First-principles data

Within r2SCAN, neutral antisite scandium on the magnesium sublattice in Al9MgSc2 (space group P4/mmm) (48-atom host supercell) is found to have a near-Fermi-level density of states (DOS, window half-width ≈ 0.4 eV) of 0.341 states/eV per atom. Neutral antisite gold on the aluminum sublattice (site 2 of 3) in AgAl4Au3La2 (space group P-4m2) (30-atom host supercell) was studied in HSE06, where its near-Fermi-level density of states (DOS, window half-width ≈ 0.4 eV) equals 0.465 states/eV per atom.